DFT results

Q: What does HSE06 give for 2H-SiC in P6₃mc ([11-20], [1-100] shear strain component = +3.6%)?
A: The computed min. direct gap is 4.972 eV.
Experiment gives unstrained SiC (cubic, F-43m) a smallest direct gap of 6.0 eV (300 K).

Task: estimate the HSE06 result for Al₄GeHfO₁₀ in Amm2 (external pressure of 2.5 GPa).
Answer: computed min. direct gap 6.032 eV

Q: What does HSE06 give for SrPbHf2O6 in Imm2?
A: The computed min. direct gap is 4.822 eV.

Q: What does HSE06 give for GaAl₂BP₄ in Amm2?
A: The computed min. direct gap is 1.697 eV.

Q: What does DD-r2SCANH give for Sr₂AlTaO₆ in R-3?
A: The computed min. direct gap is 6.304 eV.

Task: estimate the TPSSh result for Ba₂ZrPdO₆ in Fm-3m.
Answer: computed min. direct gap 2.211 eV

Task: estimate the PBEsol result for PbHg₃ZnTe₅ in R3m (in the unit cell of CdHg₃ZnTe₅) (remark: doubtful: the gap is so narrow that the bands may be crossed or inverted).
Answer: computed min. direct gap 0.234 eV

Q: What does LDA give for CsK₂Sb in Fm-3m ((001)-plane biaxial strain: -2%)?
A: The computed min. direct gap is 0.823 eV.
Experiment gives CsK2Sb (cubic, Fm-3m) a band gap of 1.0 eV (p-type photocathode).

Task: estimate the LDA result for orthorhombic perovskite LaGaO₃ ([100], [010] shear strain component = +3.6%).
Answer: computed min. direct gap 3.685 eV
Experimentally, unstrained LaGaO3 (orthorhombic perovskite, Pnma) has a band gap of 4.4 eV.

Task: estimate the HISS result for MgZn₂Se₃ in Imm2.
Answer: computed min. direct gap 3.222 eV

Task: estimate the DD-RSH-CAM result for chalcopyrite ZnSiP2 in I-42d (+1% biaxial strain in the (001) plane).
Answer: computed min. direct gap 1.850 eV
Experiment gives unstrained ZnSiP2 (I-42d) a smallest direct gap of 2.96 eV (298 K).

Q: What does r2SCANh give for Cs₃Au₂Br in Immm?
A: The computed min. direct gap is 3.472 eV.

Q: What does AM05 give for CaBi₂TiO₆ in R3 (external pressure of 6 GPa)?
A: The computed min. direct gap is 2.977 eV.

Q: What does HSE06 give for InGaBP₃ in P6₃mc?
A: The computed min. direct gap is 0.678 eV.

Task: estimate the HSEsol result for SnCdTe₂ in P3m1 ((0001)-plane biaxial strain: +1.5%).
Answer: computed min. direct gap 0.339 eV

Task: estimate the SCAN+rVV10 result for Ti₃SO₅ in P31m.
Answer: computed min. direct gap 2.548 eV

Task: estimate the HSE06 result for Na₂UO₄ in I4/mmm.
Answer: computed min. direct gap 4.313 eV

Task: estimate the DD-r2SCANH result for CaGa₂O₄ in P2₁.
Answer: computed min. direct gap 6.378 eV

Q: What does HSE06 give for BaNbNO₂ in P4mm?
A: The computed min. direct gap is 3.258 eV.

Q: What does QSGW give for half-Heusler TiPtGe in F-43m ((001)-plane biaxial strain: +1.6%)?
A: The computed min. direct gap is 2.278 eV.

Q: What does HSE06 give for Sn₂CGe in I-42d?
A: The computed min. direct gap is 0.495 eV.

Task: estimate the HSE06 result for Mg2Cd2SeTe3 in Amm2.
Answer: computed min. direct gap 2.039 eV

Task: estimate the HSEsol result for TaN in I4₁md ((001)-plane biaxial strain: +2.4%).
Answer: computed min. direct gap 1.146 eV

Task: estimate the GW (G0W0 from PBEsol) result for RbSe in Immm (in the unit cell of KSe).
Answer: computed min. direct gap 3.389 eV